Compound & Symmetry & System & Theory & Result \\
\hline
B2 CoFe & - & +1.2% biaxial strain parallel to (110) & MACE-MPA-0 (machine-learned potential) & total energy per atom referenced to zero strain 4.319 meV per atom; average in-plane stress (tensile positive) 4.836 GPa \\
cubic HfPtSi & F-43m & uniaxially strained by +1% along [001] & SCAN & total energy per atom referenced to zero strain 0.940 meV per atom; uniaxial stress σ (positive in tension) 1.709 GPa \\
4H-ZnS & P63mc & +2.4% uniaxial strain along [11-20] & r²SCAN & total energy per atom referenced to zero strain 3.286 meV per atom; uniaxial stress σ (positive in tension) 2.226 GPa \\
tetragonal AlBN$_{2}$ & P-4m2 & +0.75% biaxial strain parallel to (110) & TM & total energy per atom referenced to zero strain 1.178 meV per atom; average in-plane stress (tensile positive) 3.316 GPa \\
orthorhombic ordered Mg$_{0.8}$Zn$_{0.2}$S$_{0.4}$Se$_{0.6}$ & Imm2 & -0.75% biaxial strain parallel to (001) & r²SCAN & total energy per atom referenced to zero strain 0.480 meV per atom; average in-plane stress (tensile positive) -0.430 GPa \\
full-Heusler TaFe$_{2}$Al & Fm-3m & +1.6% biaxial strain parallel to (110) & r²SCAN & total energy per atom referenced to zero strain 9.636 meV per atom; average in-plane stress (tensile positive) 7.556 GPa \\
2H-tungsten diselenide & - & shear strain of +5.4% between the [11-20] and [0001] directions & r²SCAN+D3(BJ) & total energy per atom referenced to zero strain 2.993 meV per atom; shear component of the stress tensor 0.788 GPa \\
zinc-blende aluminum phosphide & F-43m & +3.6% strain along [111], no Poisson relaxation & PBEsol & total energy per atom referenced to zero strain 13.15 meV per atom; uniaxial stress σ (positive in tension) 5.669 GPa \\
monoclinic aluminum selenide & Cc & -1% biaxial strain parallel to (001) & PBEsol & total energy per atom referenced to zero strain 1.073 meV per atom; average in-plane stress (tensile positive) -0.727 GPa \\
cubic MgScCu$_{2}$ & Fm-3m & -1% biaxial strain parallel to (111) & SevenNet-l3i5 (machine-learned potential) & total energy per atom referenced to zero strain 1.415 meV per atom; average in-plane stress (tensile positive) -1.421 GPa \\
alpha-WSnO$_{4}$ & - & (100) biaxial strain, ε$_{∥}$ = +2.25%, ε$_{⊥}$ = 0 & PET-OMAD-S (machine-learned potential) & total energy per atom referenced to zero strain 7.385 meV per atom; average in-plane stress (tensile positive) 3.734 GPa \\
trigonal HfRuI$_{6}$ & P-31m & +1.5% biaxial strain parallel to (0001) & rVV10 & total energy per atom referenced to zero strain 1.463 meV per atom; average in-plane stress (tensile positive) 0.415 GPa \\